DFT results

rVV10 run on Cl3Cu in C2/m, ε_[001] = -3.6%, uniaxial finished: maximum zone-centre vibrational frequency of the computational cell = 275.9 cm-1, largest local magnetic moment (spin contribution) = 0.671 Bohr magnetons, strain-induced change in total energy = 2.192 meV atom⁻¹, tension-positive uniaxial stress = -0.921 GPa
Stillinger-Weber (force field) run on ordered HgSe0.75S0.25 in Amm2 finished: volume per atom = 29.4 Å3/atom
r2SCAN+SOC run on CuS8Sc5 in F-43m finished: calculated Eg^dir = 1.197 eV
r2SCAN run on ordered Mg0.8Zn0.2S0.4Se0.6 in Imm2, (001) biaxial strain, ε = -0.75% (remark: without LO-TO splitting) finished: highest optical phonon frequency at Γ = 371 cm-1
PET-OMat-S (machine-learned potential) run on ordered Mg1.5Hg0.5MnS3 in P3m1 (remark: not the ground state) finished: elastic stiffness constant C44 = 16.24 GPa, Poisson's ratio νH in the Hill approximation = 0.358, speed of sound (longitudinal, polycrystalline) = 4.816 km/s, vt (polycrystal) = 2.264 km/s, Debye temperature from elastic constants = 265.2 K
PET-OMAD-S (machine-learned potential) run on AlPS4 in I-4 finished: bulk modulus = 24 GPa
PBEsol run on O4PtS in I-4 finished: elastic stiffness constant C33 = 65.08 GPa, elastic stiffness constant C44 = 23.72 GPa, Poisson's ratio νH in the Hill approximation = 0.215, speed of sound (longitudinal, polycrystalline) = 4.336 km/s, vt (polycrystal) = 2.612 km/s, Debye temperature from elastic constants = 373.4 K
LDA run on AgAlSiTe4 in I-4 finished: formation energy from the elements = -0.19 eV per atom